We ran RPBE ΔSCF on r²SCAN+rVV10 geometries on a surface Ir atom (bonded to 9 Ir, and to O of the adsorbate; 0.1 Å above the adsorbate-free surface's top heavy atom; one of 3 alike) beside intact adsorbed O3 on bare Ir(111) surface (θ = 0.98 nm⁻²) (remark: at best metastable, as a reacted form is lower) and found that its core-level Ir 4f7/2 binding energy (from the Fermi level, calibrated to one measured line) is 60.82 eV and its core-level Ir 4f7/2 binding-energy shift (relative to the substrate's own line) is 0.01 eV.